Calculated properties

Q: What does r2SCAN give for Sr2AuUS5 [Cmc2_1]?
A: The bare plasma frequency ω_pl is 1.28 eV, the √⟨v_F²⟩ is 2.15 ×10⁵ m/s, the resistivity–mean free path product (ρλ) is 73.0 ×10⁻¹⁶ Ω m², the lowest free-carrier plasma energy is 0.09 eV, the largest principal plasma frequency is 1.77 eV and the product of bulk resistivity and mean free path (ρ_0λ) along the optimal axis is 35.4 ×10⁻¹⁶ Ω m².

Task: estimate the r2SCAN result for Sc2FeSnSi [C2/m].
Answer: bare plasma frequency ω_pl 1.30 eV, √⟨v_F²⟩ 1.56 ×10⁵ m/s, resistivity–mean free path product (ρλ) 49.1 ×10⁻¹⁶ Ω m², lowest free-carrier plasma energy 1.27 eV, largest principal plasma frequency 1.35 eV and product of bulk resistivity and mean free path (ρ_0λ) along the optimal axis 45.9 ×10⁻¹⁶ Ω m²

Task: estimate the r2SCAN result for Ti6Co2Rh [Immm].
Answer: bare plasma frequency ω_pl 1.75 eV, √⟨v_F²⟩ 1.44 ×10⁵ m/s, resistivity–mean free path product (ρλ) 25.4 ×10⁻¹⁶ Ω m², lowest free-carrier plasma energy 1.72 eV, largest principal plasma frequency 1.81 eV and product of bulk resistivity and mean free path (ρ_0λ) along the optimal axis 23.6 ×10⁻¹⁶ Ω m²

Q: What does r2SCAN give for SrZn2SnGe [I4mm]?
A: The bare plasma frequency ω_pl is 3.73 eV, the √⟨v_F²⟩ is 7.68 ×10⁵ m/s, the resistivity–mean free path product (ρλ) is 29.2 ×10⁻¹⁶ Ω m², the lowest free-carrier plasma energy is 2.87 eV, the largest principal plasma frequency is 4.10 eV and the product of bulk resistivity and mean free path (ρ_0λ) along the optimal axis is 25.6 ×10⁻¹⁶ Ω m².

Task: estimate the r2SCAN result for Sc2VGaC [P4/mmm].
Answer: bare plasma frequency ω_pl 2.32 eV, √⟨v_F²⟩ 3.39 ×10⁵ m/s, resistivity–mean free path product (ρλ) 32.7 ×10⁻¹⁶ Ω m², lowest free-carrier plasma energy 2.19 eV, largest principal plasma frequency 2.55 eV and product of bulk resistivity and mean free path (ρ_0λ) along the optimal axis 27.5 ×10⁻¹⁶ Ω m²

Task: estimate the r2SCAN result for LaFe5Al7 [Imm2].
Answer: bare plasma frequency ω_pl 3.41 eV, √⟨v_F²⟩ 3.64 ×10⁵ m/s, resistivity–mean free path product (ρλ) 18.1 ×10⁻¹⁶ Ω m², lowest free-carrier plasma energy 3.02 eV, largest principal plasma frequency 3.89 eV and product of bulk resistivity and mean free path (ρ_0λ) along the optimal axis 15.0 ×10⁻¹⁶ Ω m²

Q: What does r2SCAN give for YbNi2P2 [I4/mmm]?
A: The bare plasma frequency ω_pl is 4.31 eV, the √⟨v_F²⟩ is 4.28 ×10⁵ m/s, the resistivity–mean free path product (ρλ) is 11.6 ×10⁻¹⁶ Ω m², the lowest free-carrier plasma energy is 3.96 eV, the largest principal plasma frequency is 4.92 eV and the product of bulk resistivity and mean free path (ρ_0λ) along the optimal axis is 9.08 ×10⁻¹⁶ Ω m².

Q: What does r2SCAN give for AgCrO4 [Cmcm]?
A: The bare plasma frequency ω_pl is 0.29 eV, the √⟨v_F²⟩ is 1.03 ×10⁵ m/s, the resistivity–mean free path product (ρλ) is 640 ×10⁻¹⁶ Ω m², the lowest free-carrier plasma energy is 0.20 eV, the largest principal plasma frequency is 0.36 eV and the product of bulk resistivity and mean free path (ρ_0λ) along the optimal axis is 447 ×10⁻¹⁶ Ω m².